Task: estimate the HSE06 ΔSCF on r2SCAN geometries result for a Zn atom (with a share of the trapped electrons; neighbours O at 1.96, 2.04 and 2.17 Å; nearest metal Zn at 2.48 Å; 4.04 Å from the defect) at interstitial H (charge -1; as a hydroxyl; nearest metals Zn at 2.5 Å, Zn at 2.6 Å, Zn at 2.6 Å, In at 2.7 Å and In at 2.7 Å) in non-crystalline In-Zn oxide of metal composition In:Zn = 1:2 (remark: not checked against measurements; a learned potential made the glass; it may ionize in a larger cell; metals trap two of the electrons, and in HSE06 such forms are almost never as stable as charge +1; includes a lasting rearrangement of the glass; without the cell's charged background, about 0.2 eV higher per unit of positive charge).
Answer: core-level Zn 2p binding-energy shift (relative to its element's mean in the defect-free film) -0.20 eV